Calculated properties

Within rev-vdW-DF2, the gas-to-solid reaction forming one Ru(s) from RuF5(g) and 5/2 CH3CH(CH3)OH(g), with 5/2 CH3C(CH3)O(g) and 5 HF(g) as by-products (remark: this method missed its lab check, putting depositions too far uphill) is found to have a ΔE$_{rxn}$ (electronic) of -2.56 eV, a reaction Gibbs energy at 200 °C with all gaseous species at partial pressures of 1 bar of -5.59 eV, a reaction Gibbs energy at 300 °C with all gaseous species at partial pressures of 1 bar of -6.16 eV and a reaction Gibbs energy at 400 °C with all gaseous species at partial pressures of 1 bar of -6.73 eV.

Within optB88-vdW//rev-vdW-DF2, the reaction MoF5(g) + 5/3 SiH3CH3(g) → Mo(s) + 5/3 SiF3CH3(g) + 5/2 H2(g) (remark: this method missed its lab check, putting depositions too far uphill) is found to have a ΔE$_{rxn}$ (electronic) of -6.08 eV, a reaction Gibbs energy at 200 °C with all gaseous species at partial pressures of 1 bar of -6.62 eV, a reaction Gibbs energy at 300 °C with all gaseous species at partial pressures of 1 bar of -6.72 eV and a reaction Gibbs energy at 400 °C with all gaseous species at partial pressures of 1 bar of -6.83 eV.

the reaction Rh(Me-amd)(CO)2(g) + 3 O2(g) → Rh(s) + 4 CO2(g) + 2 HCN(g) + 7/2 H2(g) (Me-amd: N,N'-dimethylacetamidinate) was studied in optB88-vdW//rev-vdW-DF2 (remark: this method missed its lab check, putting depositions too far uphill), where its ΔE$_{rxn}$ (electronic) equals -9.48 eV, its reaction Gibbs energy at 200 °C with all gaseous species at partial pressures of 1 bar equals -13.41 eV, its reaction Gibbs energy at 300 °C with all gaseous species at partial pressures of 1 bar equals -14.07 eV and its reaction Gibbs energy at 400 °C with all gaseous species at partial pressures of 1 bar equals -14.74 eV.